When AsTe5 [Cmmm] is calculated with r²SCAN+rVV10, the volume is 30 Å³/atom.